DFT results

We ran PBE+rVV10L on Ta2Ti3CN4 (space group Cm) and found that its N(E) within ~0.2 eV of E_F is 0.585 states/eV per atom. We ran PBEsol+U on MnZnSe₂ (space group C2/m) and found that its net spin moment is 0.0 Bohr magnetons per atom. We ran GGA-PBEsol on HfTi₂O₆ (space group P3̄m1) and found that its ρ is 7.105 g cm⁻³, its average nearest-neighbor distance is 2.048 Å, its lattice parameter along the a axis is 3.469 Å, its c is 8.303 Å and its Ti-site bond length averaged over the 8 nearest neighbours is 2.085 Å. When TiSiC2 (space group P3m1) is calculated with HSE, the calculated electronic band gap is 1.7 eV. We ran GGA-PBEsol on InB₂AsBi₂ (space group Cm) and found that its N(E) within ~0.2 eV of E_F is 0.340 states/eV per atom. We ran r²SCAN on Ti₃MoSi₄ (space group Pm) (+3% uniaxial strain along [010]) and found that its N(E) within ~0.2 eV of E_F is 0.616 states/eV per atom. We ran GGA-PBEsol on BaPbTi₂O₆ (space group Fm3̄m) and found that its calculated electronic band gap is 1.9 eV. When RhCo2 (space group P-6m2) (+2% uniaxial strain along [0001]) is calculated with GGA-PBE, the net spin moment is 1.4 Bohr magnetons per atom. We ran PBE+D3(BJ) on TiSn₃S₃Se₅ (space group P3m1) (+1% biaxial strain in the (0001) plane) and found that its energy difference ΔE with respect to the unstrained lattice is 1.856 meV atom⁻¹ and its average in-plane normal stress (+ tensile, − compressive) is 1.284 GPa. We ran MACE-MPA-0 (machine-learned potential) on Hf₃NbO₈ (space group Pm3̄m) (at 3 GPa) and found that its volume per atom is 11 Å^3/atom. When Ge₃HfTi₂O₉ (space group P4mm) is calculated with rVV10, the electron band mass is 0.43 mₑ. When MgZn₂O₃ (space group Cm) (-1% biaxial strain in the (010) plane) is calculated with GGA-PBE, the volume per atom is 12 Å^3/atom. We ran GGA-PBE on LiAgTaNbO₆ (space group R3) (-1% uniaxial strain along [1-100]) and found that its calculated lowest direct band-gap energy E_dir is 2.161 eV. We ran GLLB-SC on β-CuCl (-3% uniaxial strain along [11-20], other dimensions held) and found that its calculated electronic band gap is 2.6 eV. Experimentally, unstrained CuCl (F-43m) has a band gap of 3.4 eV (direct). When SnWO₅ (space group Pmn2₁) is calculated with GGA-PBEsol, the calculated electronic band gap is 0.9 eV. We ran GGA-PBEsol on GdAuSn (space group F-43m) and found that its bulk modulus is 87 GPa.